Calculated properties

Nb2MnB2 [P4/mbm]
functional: DFT (LDA)
density of states N(E) averaged over approximately EF ± 0.2 eV: 0.583 states/eV per atom
spin polarization near the Fermi level: 19.66 %
max. atomic spin moment ms: 0.315 μ_B

SrPtZn [No. 46], +0.8% biaxial strain in the (001) plane
functional: DFT-PBE
density of states N(E) averaged over approximately EF ± 0.2 eV: 0.423 states/eV per atom
strain energy Es: 0.728 meV/atom
average in-plane stress (tensile positive): 0.850 GPa

Sn2CGe [No. 156]
functional: DFT (LDA)
remark: doubtful
density of states N(E) averaged over approximately EF ± 0.2 eV: 0.202 states/eV per atom

HfSiC2 [No. 25]
functional: DFT-PBE
density of states N(E) averaged over approximately EF ± 0.2 eV: 0.366 states/eV per atom

ZrTiBr3Cl3 [No. 157], +1% biaxial strain in the (0001) plane
functional: vdW-DF-C09
density of states N(E) averaged over approximately EF ± 0.2 eV: 0.496 states/eV per atom
spin polarization near the Fermi level: 77.79 %
max. atomic spin moment ms: 0.341 μ_B
strain energy Es: 0.770 meV/atom
average in-plane stress (tensile positive): 0.455 GPa

Nb3Ta3Al2 [No. 155]
functional: DFT-r2SCAN
density of states N(E) averaged over approximately EF ± 0.2 eV: 1.307 states/eV per atom

Be [No. 194]
functional: RPBE
density of states N(E) averaged over approximately EF ± 0.2 eV: 0.055 states/eV per atom

In2Ga2P3Sb [No. 6], on the lattice of In2Ga2As3Sb
functional: DFT-PBE
remark: doubtful
density of states N(E) averaged over approximately EF ± 0.2 eV: 0.013 states/eV per atom